At the r²SCAN+rVV10 shifted to the HSE06 gap level, K3Re2NCl10 in I4/mmm shows a refractive index at 589 nm (across c) of 2.03 and a refractive index at 589 nm (along c) of 2.30.

At the r²SCAN+rVV10 shifted to the HSE06 gap level, Cl6IOs in C2/m shows a refractive index at 589 nm (nearly perpendicular to the bc plane) of 2.60, a refractive index at 589 nm (at 9° from c) of 2.66 and a refractive index at 589 nm (along b) of 2.84.